| formula | space group | case | theory | result |
|---|---|---|---|---|
| YGaB2O6 | R-3 | - | r2SCAN meta-GGA | harmonic mean of the directional hole effective masses 2.191 m0; GH 79.87 GPa; aggregate Young's modulus Y (VRH) 208.5 GPa; elastic stiffness c11 352.6 GPa; elastic stiffness c12 138.7 GPa |
| Cu4ZnCdSi2S4Se4 | P1 | +1% uniaxial strain along [010], other dimensions held | DFT (PBEsol) | harmonic mean of the directional hole effective masses 0.342 m0; energy difference ΔE with respect to the unstrained lattice 0.689 meV atom⁻¹; uniaxial stress (tension positive) 1.234 GPa |